Within PBEsol, Mo₃Al (space group Fm3̄m, #225) is found to have a ρ_calc of 8.681 g/cm^3, a mean nearest-neighbor separation of 2.694 Å, an a of 6.222 Å and a mean Mo-site bond distance (CN = 8) of 2.694 Å. In the lab, Mo3Al (Pm-3n) shows a density of 8.619 g/cm³ (X-ray).
Within PBEsol, EuPtAl2 (space group R3m) is found to have a ρ_calc of 7.737 g/cm^3, a mean nearest-neighbor separation of 2.657 Å, an a of 4.324 Å, a c of 15.95 Å and a minimum nearest-neighbour distance for Pt of 2.515 Å.
Within r2SCAN, Ga₆IrTeSe (space group P6̄2m, #189) is found to have a ρ_calc of 7.490 g/cm^3, a mean nearest-neighbor separation of 2.641 Å, an a of 6.996 Å and a c of 8.547 Å.
Fe5Ni6Sn (space group C2/m) was studied in r2SCAN, where its ρ_calc equals 8.736 g/cm^3, its mean nearest-neighbor separation equals 2.468 Å, its a equals 12.51 Å, its b equals 5.208 Å, its c equals 4.377 Å and its conventional unit cell angle β equals 91.11 deg.
Co₂Ni₃Pt₅Cu₆ (space group P1, #1) (P1 configuration, 62% heteroatomic pairs) was studied in r2SCAN, where its ρ_calc equals 13.55 g/cm^3, its mean nearest-neighbor separation equals 2.530 Å, its a equals 4.502 Å, its b equals 5.268 Å and its c equals 9.335 Å.
Within r2SCAN, PbSnMg₂Se₄ (space group R3m, #160) is found to have a ρ_calc of 5.862 g/cm^3, a mean nearest-neighbor separation of 2.861 Å, an a of 4.076 Å, a c of 40.79 Å and a mean Mg-site bond distance (CN = 6) of 2.795 Å.
PbCdSn₂Se₄ (space group P1̄, #2) was studied in r2SCAN, where its ρ_calc equals 6.779 g/cm^3, its mean nearest-neighbor separation equals 2.946 Å, its a equals 8.447 Å, its b equals 8.450 Å and its c equals 8.450 Å.
Within r2SCAN, Sn₃ZnSe₄ (space group R3̄m, #166) is found to have a ρ_calc of 6.108 g/cm^3, a mean nearest-neighbor separation of 2.898 Å, an a of 4.137 Å, a c of 40.58 Å and a mean Se-site bond distance (CN = 6) of 2.930 Å.
Ge₂O₃ (space group Pnma, #62) was studied in r2SCAN+rVV10, where its ρ_calc equals 5.221 g/cm^3, its mean nearest-neighbor separation equals 1.905 Å, its a equals 7.242 Å, its b equals 2.921 Å, its c equals 11.62 Å and its mean O-site bond distance (CN = 3) equals 1.950 Å.
Co₃Al₂ (space group R3̄m, #166) was studied in PBEsol, where its ρ_calc equals 6.211 g/cm^3, its mean nearest-neighbor separation equals 2.416 Å, its a equals 4.904 Å, its c equals 17.77 Å and its mean first-shell distance at the Al site equals 2.480 Å.
Within r2SCAN, Mn₃Ga (space group Pmm2, #25) (at a pressure of 4 GPa) is found to have a ρ_calc of 6.923 g/cm^3, a mean nearest-neighbor separation of 2.686 Å and a minimum nearest-neighbour distance for Ga of 2.682 Å. Experiment gives Mn3Ga (tetragonal, I4/mmm) at ambient pressure a density of 7184 kg/m³, or 7.184 g/cm³ (300 K, from X-ray cell).
Within r2SCAN+D3(BJ), WHfS₂Te₂ (space group P3̄m1, #164) is found to have a ρ_calc of 8.487 g/cm^3, a mean nearest-neighbor separation of 2.669 Å, an a of 3.315 Å, a c of 28.02 Å and a mean Hf-site bond distance (CN = 6) of 2.899 Å.
Within PBEsol, Fe₄CoZn₅ (space group P4/mmm, #123) is found to have a ρ_calc of 8.475 g/cm^3, a mean nearest-neighbor separation of 2.534 Å, an a of 2.535 Å, a c of 18.57 Å and a mean Zn-site bond distance (CN = 8) of 2.552 Å.
Within r2SCAN, HfGeW₂Si₂ (space group Amm2, #38) is found to have a ρ_calc of 12.09 g/cm^3, a mean nearest-neighbor separation of 2.601 Å, an a of 3.559 Å, a b of 4.230 Å, a c of 12.31 Å and a mean Ge-site bond distance (CN = 10) of 2.808 Å.
Ga₃AlBAs₅ (space group R3m, #160) was studied in r2SCAN, where its ρ_calc equals 4.911 g/cm^3, its mean nearest-neighbor separation equals 2.339 Å, its a equals 3.895 Å, its c equals 48.00 Å and its mean first-shell distance at the As site equals 2.387 Å.
Hf₄TiBN₄ (space group I4/m, #87) was studied in r2SCAN, where its ρ_calc equals 11.86 g/cm^3, its mean nearest-neighbor separation equals 2.239 Å, its a equals 7.197 Å, its c equals 4.479 Å and its mean Ti-site bond distance (CN = 6) equals 2.277 Å.
SrRhO₆Br (space group P312, #149) was studied in HSE06, where its ρ_calc equals 5.137 g/cm^3, its a equals 5.040 Å and its c equals 5.383 Å.
Within PBEsol, cubic perovskite cesium manganese trichloride (under biaxial strain of -3% in the (001) plane) is found to have a ρ_calc of 4.038 g/cm^3, a mean nearest-neighbor separation of 2.657 Å, a minimum distance from Cl to its nearest neighbors of 2.428 Å, a distance from Cl to its farthest first-shell neighbor of 2.564 Å and an out-of-plane strain ε_⊥ for the (001) orientation of 2.429 %. In the lab, unstrained CsMnCl3 (CsMnCl3 I (rhombohedral, 9-layer), R-3m) shows a density of 3.48 g/cm³ (immersion).
SrCu3InO4 (space group Ama2) was studied in r2SCAN, where its ρ_calc equals 6.246 g/cm^3, its mean nearest-neighbor separation equals 2.075 Å, its a equals 8.975 Å, its b equals 9.271 Å, its c equals 5.842 Å and its mean first-shell distance at the O site equals 2.122 Å.
Within r2SCAN, Zr₃B₂ (space group P4/mbm, #127) is found to have a ρ_calc of 6.460 g/cm^3, a mean nearest-neighbor separation of 2.282 Å, an a of 6.526 Å, a c of 3.565 Å and a mean first-shell distance at the Zr site of 2.766 Å.
LaRuSnSi (space group P2₁/m, #11) was studied in r2SCAN, where its ρ_calc equals 7.384 g/cm^3, its mean nearest-neighbor separation equals 2.617 Å, its a equals 4.558 Å, its b equals 4.382 Å, its c equals 8.935 Å and its conventional unit cell angle β equals 102.9 deg.
Within PBEsol, Pu₄As₃P (space group Pm3̄m, #221) (under biaxial strain of +0.5% in the (001) plane) is found to have a ρ_calc of 10.84 g/cm^3, a mean nearest-neighbor separation of 2.858 Å, a minimum distance from As to its nearest neighbors of 2.858 Å, a distance from As to its farthest first-shell neighbor of 2.874 Å and an out-of-plane strain ε_⊥ for the (001) orientation of -0.056 %.
Within HSE06, RbTlCu4Cl4I2 (space group Pm) is found to have a ρ_calc of 4.595 g/cm^3, a mean nearest-neighbor separation of 2.558 Å, an a of 7.515 Å, a b of 5.478 Å, a c of 8.839 Å and a conventional unit cell angle β of 111.1 deg.
Within HSE06, TlNa₄Cl₅ (space group Immm, #71) is found to have a ρ_calc of 3.102 g/cm^3, a mean nearest-neighbor separation of 2.829 Å, an a of 4.066 Å, a b of 5.988 Å, a c of 20.83 Å and a mean Tl-site bond distance (CN = 6) of 3.109 Å.
Mn2NiZnC (space group P4/mmm) was studied in PBEsol, where its ρ_calc equals 7.594 g/cm^3, its mean nearest-neighbor separation equals 2.042 Å, its a equals 3.782 Å, its c equals 3.761 Å and its mean Ni-site bond distance (CN = 2) equals 1.880 Å.
LiBiSi₂O₆ (space group R3, #146) was studied in HSE06, where its ρ_calc equals 6.747 g/cm^3, its mean nearest-neighbor separation equals 1.873 Å, its a equals 5.031 Å, its c equals 12.40 Å and its mean Bi-site bond distance (CN = 6) equals 2.376 Å.
Within HSE06, CsPbBr3 (space group I4/mcm) is found to have a ρ_calc of 4.666 g/cm^3, a mean nearest-neighbor separation of 3.157 Å, an a of 8.270 Å, a c of 12.07 Å and a minimum nearest-neighbour distance for Pb of 3.008 Å. Measurements on CsPbBr3 (orthorhombic, Pnma) find a density of 4.86 g/cm³.
Within r2SCAN, Pt₇Al (space group Fm3̄m, #225) is found to have a ρ_calc of 19.20 g/cm^3, a mean nearest-neighbor separation of 2.772 Å, an a of 7.840 Å and a mean Pt-site bond distance (CN = 12) of 2.772 Å.
Within r2SCAN, hcp metallic rhodium is found to have a ρ_calc of 12.37 g/cm^3, a mean nearest-neighbor separation of 2.680 Å, an a of 2.707 Å, a c of 4.355 Å and a minimum nearest-neighbour distance for Rh of 2.680 Å. Experimentally, Rh (Fm-3m) has a density of 12.44 g/cm³ (at STP).
gahnite (zinc aluminate) (-0.5% [110] uniaxial strain) was studied in HSE06, where its ρ_calc equals 4.613 g/cm^3, its mean nearest-neighbor separation equals 1.915 Å, its minimum distance from O to its nearest neighbors equals 1.909 Å, its distance from O to its farthest first-shell neighbor equals 1.953 Å and its mean transverse normal strain equals 0.132 %. Measurements on unstrained ZnAl2O4 (gahnite, Fd-3m) find a density of 4.55 g/cm³ (given as specific gravity).
Sr₃Mo₂Se₇ (space group I4/mmm, #139) was studied in r2SCAN, where its ρ_calc equals 5.223 g/cm^3, its mean nearest-neighbor separation equals 2.704 Å, its a equals 4.934 Å, its c equals 26.32 Å and its mean Mo-site bond distance (CN = 5) equals 2.494 Å.
Within PBEsol, Mn₂CoSi₃ (space group Cmmm, #65) (remark: not the ground state) is found to have a ρ_calc of 5.374 g/cm^3, a mean nearest-neighbor separation of 2.382 Å, an a of 4.903 Å, a b of 8.289 Å, a c of 3.848 Å and a mean Si-site bond distance (CN = 6) of 2.393 Å.